First-principles data

## gaseous RuO2Cl2⁻, doublet, anion of: dichlorodioxoruthenium
PBE0-D3(BJ)//ωB97X-D3(BJ) results
quartet–doublet electronic energy gap (E_Q − E_D): 0.19 eV